First-principles data

When Mg3FeO4 (space group C2/m) (temperature: 300) is calculated with Boltzmann equation in r²SCAN+U, the average frequency-normalised phonon broadening at room temperature from r2SCAN+U Boltzmann transport calculations is 1.22 % and the coherence fraction κ$_C$/κ$_L$ at room temperature (r2SCAN+U, BTE) is 3.16 %.
We ran Boltzmann equation in r²SCAN+U on SnVO4 (space group I41md) (temperature: 300) and found that its average frequency-normalised phonon broadening at room temperature from r2SCAN+U Boltzmann transport calculations is 4.28 % and its coherence fraction κ$_C$/κ$_L$ at room temperature (r2SCAN+U, BTE) is 16.42 %.
We ran Boltzmann equation in r²SCAN+U on Ca$_{30}$FeVO$_{32}$ (space group P4/mmm) and found that its average frequency-normalised phonon broadening at room temperature from r2SCAN+U Boltzmann transport calculations is 1.89 %.
We ran Boltzmann equation in r²SCAN+U on knebelite (MnFeSiO$_4$) (temperature: 300) and found that its average frequency-normalised phonon broadening at room temperature from r2SCAN+U Boltzmann transport calculations is 3.49 % and its coherence fraction κ$_C$/κ$_L$ at room temperature (r2SCAN+U, BTE) is 15.17 %.
When CaFe$_3$O$_5$ (space group Cmcm) (temperature: 300) is calculated with Boltzmann equation in r²SCAN+U, the average frequency-normalised phonon broadening at room temperature from r2SCAN+U Boltzmann transport calculations is 2.96 % and the coherence fraction κ$_C$/κ$_L$ at room temperature (r2SCAN+U, BTE) is 10.13 %.
We ran Boltzmann equation in r²SCAN+U on alpha-Fe$_2$O$_3$ (temperature: 300) and found that its average frequency-normalised phonon broadening at room temperature from r2SCAN+U Boltzmann transport calculations is 1.82 % and its coherence fraction κ$_C$/κ$_L$ at room temperature (r2SCAN+U, BTE) is 3.24 %.
When Gd$_3$CuO$_6$ (space group R$\bar{3}$) (temperature: 300) is calculated with Boltzmann equation in r²SCAN+U, the average frequency-normalised phonon broadening at room temperature from r2SCAN+U Boltzmann transport calculations is 2.00 % and the coherence fraction κ$_C$/κ$_L$ at room temperature (r2SCAN+U, BTE) is 6.00 %.
When Ti$_2$V(PO$_4$)$_3$ (space group Cmcm) (temperature: 300) is calculated with Boltzmann equation in r²SCAN+U, the average frequency-normalised phonon broadening at room temperature from r2SCAN+U Boltzmann transport calculations is 1.03 %.
When LiV$_4$O$_{10}$ (space group Pm) (temperature: 300, grain: 50) is calculated with Boltzmann equation in r²SCAN+U, the average frequency-normalised phonon broadening at room temperature from r2SCAN+U Boltzmann transport calculations is 18.79 %.
When Sr$_3$FeTiO$_7$ (space group Aea2) (temperature: 300) is calculated with Boltzmann equation in r²SCAN+U, the average frequency-normalised phonon broadening at room temperature from r2SCAN+U Boltzmann transport calculations is 3.04 % and the coherence fraction κ$_C$/κ$_L$ at room temperature (r2SCAN+U, BTE) is 19.32 %.
When MnPd3O6 (space group P2/m) (temperature: 300) is calculated with Boltzmann equation in r²SCAN+U, the average frequency-normalised phonon broadening at room temperature from r2SCAN+U Boltzmann transport calculations is 0.84 % and the coherence fraction κ$_C$/κ$_L$ at room temperature (r2SCAN+U, BTE) is 0.90 %.
We ran Boltzmann equation in r²SCAN+U on 6H-Ba$_3$Fe$_2$TeO$_9$ (temperature: 300) and found that its average frequency-normalised phonon broadening at room temperature from r2SCAN+U Boltzmann transport calculations is 2.19 % and its coherence fraction κ$_C$/κ$_L$ at room temperature (r2SCAN+U, BTE) is 8.75 %.
When Cu$_8$Fe$_2$O$_5$(PO$_4$)$_4$ (space group C2) (temperature: 300) is calculated with Boltzmann equation in r²SCAN+U, the average frequency-normalised phonon broadening at room temperature from r2SCAN+U Boltzmann transport calculations is 5.45 % and the coherence fraction κ$_C$/κ$_L$ at room temperature (r2SCAN+U, BTE) is 34.17 %.
We ran Boltzmann equation in r²SCAN+U on Fe$_2$WO$_6$ (space group P4$_2$/mnm) (temperature: 300) and found that its average frequency-normalised phonon broadening at room temperature from r2SCAN+U Boltzmann transport calculations is 3.43 % and its coherence fraction κ$_C$/κ$_L$ at room temperature (r2SCAN+U, BTE) is 8.83 %.
When calcite-type manganese carbonate (temperature: 300) is calculated with Boltzmann equation in r²SCAN+U, the average frequency-normalised phonon broadening at room temperature from r2SCAN+U Boltzmann transport calculations is 1.73 % and the coherence fraction κ$_C$/κ$_L$ at room temperature (r2SCAN+U, BTE) is 5.81 %.